V-Cr compound VCr8 (I4/mmm), (100) slab, 17.0 Å slab; r2SCAN+rVV10 (remark: doubtful: a missing or small moment may come from starting with too little spin, or none); average DOS within approximately ±0.2 eV of the Fermi level: 0.771 states/eV per atom
IrPt2Zn (Cmmm), neutral Pt vacancy, 32-atom cell; DFT (PBEsol); average DOS within approximately ±0.4 eV of the Fermi level: 0.747 states/eV per atom
Cu2ZnGeTe4 (I-4), Ag substituting for Cu (site 2 of 2), 1 in 10; r2SCAN+rVV10; calculated energy gap between occupied and unoccupied states: 0.111 eV
magnesium scandium tungsten oxide Mg2ScWO6 (R3), Sr_Mg (site 2 of 2), 1/8 substitution; r2SCAN+D3(BJ)-ATM+SOC (remark: doubtful: it includes the strain energy of another functional's geometry); substitutional energy: 0.46 eV
Rh-Pt compound Rh3Pt (P4/mmm), (110) slab, 7.6 Å slab; r2SCAN+rVV10; calculated band gap: 0.00 eV
ScAuCuGa (F-43m); DFT (r2SCAN); volume per atom: 16.1 Å³/atom
BaSi2 (P6/mmm), Ni substituting for Si, 1 in 24; DFT (r2SCAN); average DOS within approximately ±0.4 eV of the Fermi level: 0.443 states/eV per atom
scandium manganese aluminum silicide Sc3MnAl3Si2 (P31m); PBEsol+DMFT (remark: not the ground state); maximum long-time d-shell magnetic moment in the paramagnetic phase: 1.976 μ_B; max. d-shell μ_inst: 2.598 μ_B
Pd2GeO6 (C2/m), free-standing 2D crystal, 2-layer stack; HSE06+D3(BJ); conduction-band effective mass: 1.05 m₀
WTi2VC4, (11-20) film, about 8 Å thick; hybrid DFT (HSE06); average DOS within approximately ±0.2 eV of the Fermi level: 0.247 states/eV per atom
Pt-Al-Sn compound Pt9AlSn2 (P4/mmm), V_Pt[0] (site 3 of 4), supercell size: 24 atoms, reference: pure elements; DFT (PBEsol); defect formation energy: 1.19 eV
titanium gallium silicide Ti2GaSi3 (Amm2), (010) slab, 3.6 Å slab; PBEsol+DMFT; maximum long-time d-shell magnetic moment in the paramagnetic phase: 0.428 μ_B; max. d-shell μ_inst: 1.720 μ_B; ratio of the quasiparticle effective mass to the band mass: 1.260
ScPbIO6 (11-20) surface (P312), 10.7 Å slab; mBEEF (remark: doubtful: it includes the strain energy of another functional's geometry); surface formation energy: 1.01 J/m^2
H2VO3 (C2/c), Ta_V, dopant: Ta, 25%; DFT (r2SCAN); calculated max. energy gap near EF: 1.084 eV; calculated energy gap between occupied and unoccupied states: 0.000 eV
SnSi6CGe6 (Cm), P substituting for Ge (site 6 of 6), 1 in 18; hybrid DFT (HSE06); substitutional energy: -0.42 eV
Ti-Al compound TiAl2 (Cmmm), Cd_Al (site 1 of 3), 1/24 substitution; rMS-RPBEl (remark: doubtful: it includes the strain energy of another functional's geometry); substitutional energy: 0.76 eV
ordered Ga0.5Al0.5Sb (110) surface (I-42d), 13.0 Å slab; DFT (r2SCAN); surface formation energy: 0.61 J/m^2
Sn6SiO8 (I-4m2), Zn substituting for Sn, 1 in 12; hybrid DFT (HSE06); calculated max. energy gap near EF: 1.987 eV; calculated energy gap between occupied and unoccupied states: 1.987 eV
Sr-Cu-Sn compound SrCu2Sn (R-3m); DFT (PBEsol); elastic stiffness c13: 18.42 GPa; elastic stiffness c33: 72.33 GPa; elastic stiffness c44: 18.44 GPa; Poisson's ratio (Voigt–Reuss–Hill average): 0.277; isotropic aggregate VP: 3.902 km/s; transverse elastic wave velocity in the polycrystal: 2.168 km/s
Ga3AlN2As2 (010) surface (Cm), 5.3 Å slab; DFT (PBEsol); surface formation energy: 0.45 J/m^2
V-Ir-Cu-Ga compound VIrCuGa (F-43m); PET-OMat-S (machine-learned potential); volume per atom: 13.7 Å³/atom
calcium gallium oxide Ca2Ga2O5 (Ima2), S_O (6-fold site), 1/20 substitution; hybrid DFT (HSE06); calculated max. energy gap near EF: 3.369 eV; calculated energy gap between occupied and unoccupied states: 3.369 eV
Ir-Ni-Cu-Al compound Ir2NiCu2Al5 (Amm2), Si_Al (next to 6 Al, 6 Cu and 2 Ni), 1/20 substitution; DFT (LDA); average DOS within approximately ±0.4 eV of the Fermi level: 0.308 states/eV per atom
La-Y-Co compound LaYCo2 (Amm2); DFT (PBEsol); enthalpy of formation: -0.09 eV per atom